r2SCAN run on CdS [P63mc], wurtzite structure, in shear on (0001) along [2-1-10], other stresses relaxed finished: length of the most stretched Cd–S bond at 0% shear strain = 2.549 Å, length of the most stretched Cd–S bond at 1.4% shear strain = 2.549 Å, length of the most stretched Cd–S bond at 3.5% shear strain = 2.550 Å, length of the most stretched Cd–S bond at 7% shear strain = 2.552 Å, length of the most stretched Cd–S bond at 10.5% shear strain = 2.555 Å, length of the most stretched Cd–S bond at 14% shear strain = 2.559 Å